La<sub>5</sub>Sb<sub>3</sub> (P6<sub>3</sub>/mcm), neutral interstitial La, 32-atom supercell, Sb-rich conditions
functional: rev-vdW-DF2
remark: doubtful: it includes the strain energy of another functional's geometry
defect formation enthalpy ΔH<sub>f</sub>: 2.68 eV

YGaO<sub>3</sub> (C2/m), (001) face, film 18.1 angstroms in thickness
functional: GGA-PBEsol
⟨d<sub>NN</sub>⟩: 1.929 Å
extent of the slab's atomic coordinates along the surface normal: 16.49 Å
shortest interatomic distance: 1.806 Å

Hf<sub>3</sub>ZrSi<sub>4</sub>Se<sub>2</sub>S<sub>2</sub> (I4mm)
functional: PET-OMAD-S (machine-learned potential)
average volume per atom: 17.0 Å^3/atom

NbWMo<sub>2</sub>S<sub>8</sub> (Pmm2), neutral vacant Mo site (site 1 of 2), 24-atom supercell
functional: r²SCAN+D3(BJ)
DOS within ~0.4 eV of E<sub>F</sub>: 0.537 states/eV per atom